Computed values

[r2SCAN] ordered Mg0.2Cd0.2Zn0.6Se (No. 44): volume = 25 Å³ per atom
[r2SCAN] ZnSnSSe (R-3m): volume = 22 Å³ per atom